Calculated properties

## rhombohedral LaAlO3 (R-3c), Ni on Al's site, net spin 0 μB at charge +1 and 1 μB at charge 0
DD-r2SCAN results
remark: such values missed their lab check
Franck–Condon energy EFC in final charge state +1, from the ground-state geometry of initial charge state 0: 1.17 eV
Huang–Rhys S of the final charge state +1 after a vertical transition at the geometry of charge state 0: 23
ħΩ (charge +1, +1/0 configuration coordinate): 44 meV
Franck–Condon energy EFC in final charge state 0, from the ground-state geometry of initial charge state +1: 1.26 eV
Huang–Rhys S of the final charge state 0 after a vertical transition at the geometry of charge state +1: 25
ħΩ (charge 0, +1/0 configuration coordinate): 45 meV

## H-transfer step from adsorbed CH3NC(CH3)NCH2 to the Cu(111) surface, CH3NC(CH3)NCH2* → CH3NC(CH3)NCH* + H*
r2SCAN+rVV10//rev-vdW-DF2 results
remark: not checked against measurements
energy of reaction with all species adsorbed separately: 0.44 eV

## amorphous SiO2 with 1.4 free OH per nm², reaction Si(acnac)* + Hacnac(g) → Si(acnac)2* + H* (on O) (acnac = 4-iminopent-2-en-2-olate) at a top Si atom (originally bonded to 4 O), 1.45 nm² cell
HSE06-D3(BJ)//r2SCAN+rVV10 results
remark: not checked against measurements; a state may be metastable; another Si also takes a fifth neighbour, which the equation doesn't show; one patch of a glass that a learned potential made; the site is in a strained three-membered ring; the surface is metastable, as it has a lower form
reaction energy of ligand uptake: -0.55 eV

## beryllium-doped ZnO, hexagonal BN-like polymorph with planarity enforced, 8.33% cation-site doping, film constrained in plane to the (0001) net of the wurtzite phase, equibiaxial strain -1%, alloy modeled by one Zn44Be4O48 SQS
r2SCAN+rVV10 results
cell volume divided by the number of cation sites: 21.71 Å3
c-to-a ratio: 1.610
mean in-plane stress (tensile positive): -19.1 GPa

## wurtzite AlN alloyed with Zn and Sn at 4.17% and 4.17% of the cation sites, respectively, unstressed, one Al44Zn2Sn2N48 SQS, uniform polarity inversion across the flat-layer hexagonal state
r2SCAN+rVV10 results
remark: not checked against measurements
switching barrier Eb: 248.9 meV per formula unit
energy of the switched state relative to the initial state, with the dopant sites unchanged: 3.3 meV per formula unit
spontaneous polarization Ps (half the switched charge along c): 133.7 μC/cm²

## wurtzite ZnO, defect pair of nitrogen on the oxygen site and silver on the zinc site, lowest-energy structure taken separately for each charge
DD-r2SCAN results
remark: not checked against measurements
(0/1-) acceptor level above the valence band: 1.69 eV
linear pressure coefficient of ε(0/-1) − E_VBM: -1 meV/GPa
shift per unit pressure of the (0/-1) trap depth measured from the conduction band edge, EC − ET: 17 meV/GPa

## p(2×2)-O on Ir(111) at a quarter monolayer in fcc hollows, band of the Ru-C stretch of CH bonded to two C and Ru (mixed with the skeletal bend at CH bonded to two C and Ru; one mode per cell) at the reacting site after the step RuCp2 → Ru(C5H5)* + C5H5*, lateral cell size 1.0 nm²
r2SCAN+rVV10 results
remark: such values missed their lab check in r2SCAN+rVV10; the product may have lower forms
harmonic vibrational wavenumber ν̃: 391 1/cm
harmonic frequency ω of the deuterated analog (D for H): 370 1/cm

## gaseous PtMe3, name: trimethylplatinum
G0W0@ωB97X-D3(BJ)//ωB97X-D3(BJ) results
remark: not checked against measurements
IE of occupied level 7, numbered from the top with degenerate levels merged: 11.1 eV
IE of occupied level 8, numbered from the top with degenerate levels merged: 11.6 eV
IE of occupied level 9, numbered from the top with degenerate levels merged: 12.1 eV
IE of occupied level 10, numbered from the top with degenerate levels merged: 12.2 eV
IE of occupied level 11, numbered from the top with degenerate levels merged: 12.6 eV
IE of occupied level 12, numbered from the top with degenerate levels merged: 13.7 eV

## a (101) superlattice of rutile TiO2 and GeO2, 2 and 2 cation planes in turn, stress-free, space group P21/c
r2SCAN+rVV10 results
remark: not checked against measurements
avg. bond distance for Ti: 1.940 Å
shortest Ti–ligand distance: 1.860 Å
effective coordination number (ECN) of titanium: 5.8
maximum deviation of titanium from its ideal crystallographic position: 0.14 Å
avg. bond distance for Ge: 1.898 Å
shortest Ge–ligand distance: 1.872 Å

## monoclinic HfO2, defect pair of titanium on the hafnium site and calcium on the hafnium site, charge -1, spin 1/2, about C1 symmetry, nucleus: Hf with 7 O at 2.04 to 2.21 Å, 2.17 Å from the atom with the most spin
HSE06 results
remark: this charge is never the stable one
atomic spin population (Voronoi partitioning): -0.006 electrons
integrated p spin density inside the atomic PAW sphere: -0.001 electrons
d-orbital spin population in the atom's PAW sphere: -0.005 electrons

## amorphous mixed oxide of indium, gallium and zinc in the atomic proportions 1:1:4, O atom (bonded to 2 In and 2 Zn; 3.05 Å from the defect) (the lower in shift of 2 such) at an O vacancy holding one H (charge -1; as H on metal; the missing O was bonded to 1 In, 1 Ga and 2 Zn; nearest metals Ga at 1.9 Å, Zn at 2.1 Å, In at 2.4 Å, Zn at 2.6 Å and In at 3.3 Å)
r2SCAN results
remark: not checked against measurements; a learned potential made the glass; it may ionize in a larger cell; metals trap two of the electrons, and in HSE06 such forms are almost never as stable as charge +1; without the cell's charged background, about 0.2 eV higher per unit of positive charge; with the core hole its sign may differ
ΔEB(O 1s, initial state) with respect to the pristine-film O average: 0.01 eV
initial-state O 1s core-level binding energy shift relative to the same atom in the defect-free structure: 0.02 eV

## near-interface oxygen vacancy in a-La2O3/a-HfO2, 4.1 Å from interface 2 in a-HfO2, coordinated by 3 Hf
HSE06 results
remark: one site in one model; this method missed its lab check
isotropic part of the 177Hf hyperfine tensor at the atom with the largest spin, charge state +1: 171.3 MHz